Calculated properties

C3H9ClSi [P21/m] (at 4 GPa) was studied in LDA, where its electron effective mass equals 1.08 m0.
Within r²SCAN+rVV10, wurtzite magnesium telluride [P63mc] (+5.4% shear strain between [1-100] and [11-20]) is found to have an electron effective mass of 0.19 m0.
Within M11-L, Na2ZnCdAs2 [P-4m2] is found to have an electron effective mass of 0.12 m0.
MgGe2I6 [C2/m] was studied in LDA, where its electron effective mass equals 0.40 m0.
BaAlCuS3 [Cmcm] was studied in r²SCAN, where its electron effective mass equals 0.36 m0.
Within HSEsol, C8H6N2O2S4 [P-1] (at 6 GPa) is found to have an electron effective mass of 0.49 m0.
Within r²SCAN, delafossite AgInO2 [R-3m] (-3% biaxial strain in the (11-20) plane) is found to have an electron effective mass of 0.35 m0.
Cs2NaNF6 [Fm-3m] was studied in HSE06, where its electron effective mass equals 1.42 m0.
TiSeO [P31] was studied in r²SCAN, where its electron effective mass equals 1.53 m0.
Within LDA, ZrSnPtS6 [P3m1] (+1% biaxial strain in the (0001) plane) is found to have an electron effective mass of 0.55 m0.
C9H14Br6N2O4 [P21] (on the lattice of C9H14Cl6N2O4) was studied in LDA, where its electron effective mass equals 1.62 m0.
CdPb2ZnO4 [Imm2] (at 7.5 GPa) was studied in r²SCAN, where its electron effective mass equals 0.56 m0.
Within r²SCAN, ordered Cd0.75Hg0.25Se [R3m] is found to have an electron effective mass of 0.05 m0.
alpha-nitrogen (N) (-3.6% uniaxial strain along [110]) was studied in rev-vdW-DF2, where its electron effective mass equals 1.70 m0.
Within PBEsol, hexagonal Ge2Bi2Te5 [P-3m1] (-1.6% biaxial strain in the (0001) plane) is found to have an electron effective mass of 0.16 m0.
Within TASK, SnS2 [R-3m] (at 1 GPa) is found to have an electron effective mass of 0.49 m0.